First-principles data

Within PBE, the (11-20) surface of anti-CdCl2-type Cs2O in R-3m (8.3 Å film) (remark: doubtful: it includes the strain energy of another functional's geometry) is found to have an E_surf of 0.1 J/m2.

Ga₃AsSb₂(112̄0) surface in P3m1, No. 156 (8.5 Å thick film) was studied in PET-OMat-S (machine-learned potential), where its E_surf equals 0.4 J/m2.

C49 hafnium disilicide(100) surface (9.1 Å thick film) was studied in MACE-MPA-0 (machine-learned potential), where its E_surf equals 2.1 J/m2.

rhombohedral perovskite BiAlO₃(112̄0) surface (10.7 Å thick film) was studied in r²SCAN (remark: doubtful: it includes the strain energy of another functional's geometry), where its E_surf equals 1.4 J/m2.

The (001) facet of LiAlO₂ (lithium aluminate) in P4₁2₁2, No. 92 (7.9 Å thick film) was studied in MACE-MPA-0 (machine-learned potential), where its E_surf equals 1.6 J/m2.

Within PBE, CsCl-type cesium iodide(110) surface (6.6 Å thick film) is found to have an E_surf of 0.1 J/m2.

Within PBEsol, the (101̄0) facet of V₂C (divanadium carbide) in P3̄m1, No. 164 (12.4 Å thick film) is found to have an E_surf of 3.6 J/m2.

Within PBE, HgZnS₂(112̄0) surface in P3m1, No. 156 (3.9 Å thick film) (remark: doubtful: it includes the strain energy of another functional's geometry) is found to have an E_surf of 0.1 J/m2.

CoAg(112̄0) surface in R3̄m, No. 166 (9.5 Å thick film) was studied in PBE, where its E_surf equals 1.0 J/m2.

Within LDA, Ru₃Pt(100) surface in Imm2, No. 44 (5.4 Å thick film) (remark: doubtful: it includes the strain energy of another functional's geometry) is found to have an E_surf of 3.6 J/m2.

body-centered cubic lithium(110) surface (9.7 Å thick film) was studied in SevenNet-0 (machine-learned potential), where its E_surf equals 0.3 J/m2.

The (100) surface of ThGeO4 in I41/amd (10.9 Å film) was studied in PBEsol, where its E_surf equals 0.8 J/m2.

wurtzite aluminum phosphide(112̄0) surface in P6₃mc, No. 186 (3.9 Å thick film) was studied in rSCAN (remark: doubtful: it includes the strain energy of another functional's geometry), where its E_surf equals 0.8 J/m2.

The (111) facet of Pd (palladium) (13.7 Å thick film) was studied in optB88-vdW (remark: doubtful: it includes the strain energy of another functional's geometry), where its E_surf equals 1.6 J/m2. Measurements on Pd (fcc, Fm-3m) find a mean surface energy of 2.1 J/m².

The (010) facet of OsSe₂ (osmium diselenide) in Pnnm, No. 58 (11.9 Å thick film) was studied in SevenNet-l3i5 (machine-learned potential), where its E_surf equals 0.8 J/m2.

Within r²SCAN, the (001) surface of alpha-Bi2Pd in C2/m (5.6 Å film) (remark: doubtful: it includes the strain energy of another functional's geometry) is found to have an E_surf of 0.4 J/m2.